Calculated properties

Formula & Case & Functional & Remark & Result \\
\hline
otherwise H-covered Si(001)-2×1 & band of the Si-H stretch of SiH bonded to three Si (2 modes per cell) at the reacting site after the step Cl* + H* → HCl(g) (with one atom from each of two neighbouring top atoms that aren't dimerised (SiH-Cl and SiH-H); each site atom also has an outer H), 2.4 nm² cell & GGA-PBEsol & not checked against measurements; the product may have lower forms; rough, from few k-points & infrared intensity per cell, sum of the two in-plane polarizations 37 km/mol \\
OH-terminated α-cristobalite SiO2(101) with 4.9 single Si-OH groups per nm² & band of the bend of OH bonded to Si (one mode per cell) at the reacting site after the step O-HfCl3* + H2S → O-HfCl2(SH)* + HCl (earlier: HfCl4 binds at O-H and loses Cl as HCl), 1.6 nm² cell & r2SCAN+rVV10 & not checked against measurements; the product may have lower forms & per-cell infrared absorption intensity for light polarized normal to the surface 9.3 km/mol \\
β-Si3N4(0001) with NH2 and NH coverages of 6.0 and 6.0 nm⁻² & band of the bend of NH bonded to two Si (the lower in wavenumber of 2 such; one mode per cell) at the reacting site before the step N-H* + SiMe2(NMe2)2 → N-SiMe(NMe2)2* + CH4, 1.5 nm² cell & GGA-PBEsol & not checked against measurements; less sure, as it couples to atoms that were held; rough, from few k-points & infrared intensity per cell, sum of the two in-plane polarizations 11 km/mol \\